{"formula": "chalcopyrite-type ZnSiP2", "xc": "a learned potential, quasi-harmonic to first order, on a structure that the potential relaxed and DFT didn't", "MLIP-predicted CLTE at T = 300 K, averaged over the three axes [ppm/K]": 4.6, "mean linear thermal expansion coefficient from 300 to 1000 K predicted by a machine-learning potential [ppm/K]": 5.6, "average Grüneisen parameter at 300 K from a machine-learning potential": 0.72, "MLIP-predicted isochoric thermal pressure coefficient at 300 K [MPa/K]": 1.30, "α_a(300 K) from a machine-learned interatomic potential [ppm/K]": 5.7, "α_b (300 K, MLIP) [ppm/K]": 5.7, "lab value": "linear thermal expansion coefficient 4.4 10⁻⁶/K (chalcopyrite, polycrystal, 298 K)"}
{"formula": "hexagonal SnGaV4C2", "sg": "P-6m2", "xc": "a learned potential, quasi-harmonic to first order, on a structure that the potential relaxed and DFT didn't", "MLIP-predicted CLTE at T = 300 K, averaged over the three axes [ppm/K]": 8.2, "mean linear thermal expansion coefficient from 300 to 1000 K predicted by a machine-learning potential [ppm/K]": 9.3, "average Grüneisen parameter at 300 K from a machine-learning potential": 1.59, "MLIP-predicted isochoric thermal pressure coefficient at 300 K [MPa/K]": 4.17, "α_a(300 K) from a machine-learned interatomic potential [ppm/K]": 7.4, "α_b (300 K, MLIP) [ppm/K]": 7.4}
{"formula": "MgZnTi2O6", "sg": "R3", "xc": "a learned potential, quasi-harmonic to first order, on a structure that the potential relaxed and DFT didn't", "MLIP-predicted CLTE at T = 300 K, averaged over the three axes [ppm/K]": 8.3, "mean linear thermal expansion coefficient from 300 to 1000 K predicted by a machine-learning potential [ppm/K]": 10.0, "average Grüneisen parameter at 300 K from a machine-learning potential": 1.51, "MLIP-predicted isochoric thermal pressure coefficient at 300 K [MPa/K]": 4.53, "α_a(300 K) from a machine-learned interatomic potential [ppm/K]": 6.9, "α_b (300 K, MLIP) [ppm/K]": 6.9}
{"formula": "LiLa2SbO6", "sg": "P21/c", "xc": "a learned potential, quasi-harmonic to first order, on a structure that the potential relaxed and DFT didn't", "MLIP-predicted CLTE at T = 300 K, averaged over the three axes [ppm/K]": 10.1, "mean linear thermal expansion coefficient from 300 to 1000 K predicted by a machine-learning potential [ppm/K]": 11.7, "average Grüneisen parameter at 300 K from a machine-learning potential": 1.13, "MLIP-predicted isochoric thermal pressure coefficient at 300 K [MPa/K]": 2.91}
{"formula": "La2InGa2", "sg": "Cmmm", "xc": "a learned potential, quasi-harmonic to first order, on a structure that the potential relaxed and DFT didn't", "MLIP-predicted CLTE at T = 300 K, averaged over the three axes [ppm/K]": 14.2, "average Grüneisen parameter at 300 K from a machine-learning potential": 1.53, "MLIP-predicted isochoric thermal pressure coefficient at 300 K [MPa/K]": 2.36, "α_a(300 K) from a machine-learned interatomic potential [ppm/K]": 10.7, "α_b (300 K, MLIP) [ppm/K]": 23.7, "axial thermal expansivity (1/c)(dc/dT) at 300 K from an ML potential [ppm/K]": 8.3}
{"formula": "orthorhombic Ta2HfB4", "sg": "Immm", "xc": "a learned potential, quasi-harmonic to first order, on a structure that the potential relaxed and DFT didn't", "MLIP-predicted CLTE at T = 300 K, averaged over the three axes [ppm/K]": 5.0, "mean linear thermal expansion coefficient from 300 to 1000 K predicted by a machine-learning potential [ppm/K]": 6.3, "average Grüneisen parameter at 300 K from a machine-learning potential": 1.52, "MLIP-predicted isochoric thermal pressure coefficient at 300 K [MPa/K]": 4.18, "α_a(300 K) from a machine-learned interatomic potential [ppm/K]": 4.4, "α_b (300 K, MLIP) [ppm/K]": 5.9}
{"formula": "tetragonal GaZn2CuTe4", "sg": "I-42m", "xc": "a learned potential, quasi-harmonic to first order, on a structure that the potential relaxed and DFT didn't", "MLIP-predicted CLTE at T = 300 K, averaged over the three axes [ppm/K]": 7.9, "mean linear thermal expansion coefficient from 300 to 1000 K predicted by a machine-learning potential [ppm/K]": 8.3, "average Grüneisen parameter at 300 K from a machine-learning potential": 0.88, "MLIP-predicted isochoric thermal pressure coefficient at 300 K [MPa/K]": 1.27, "α_a(300 K) from a machine-learned interatomic potential [ppm/K]": 8.8, "α_b (300 K, MLIP) [ppm/K]": 8.8}
{"formula": "rhombohedral AuPd", "sg": "R-3m", "xc": "a learned potential, quasi-harmonic to first order, on a structure that the potential relaxed and DFT didn't", "MLIP-predicted CLTE at T = 300 K, averaged over the three axes [ppm/K]": 11.4, "mean linear thermal expansion coefficient from 300 to 1000 K predicted by a machine-learning potential [ppm/K]": 11.6, "average Grüneisen parameter at 300 K from a machine-learning potential": 2.48, "MLIP-predicted isochoric thermal pressure coefficient at 300 K [MPa/K]": 6.34, "α_a(300 K) from a machine-learned interatomic potential [ppm/K]": 11.5, "α_b (300 K, MLIP) [ppm/K]": 11.5}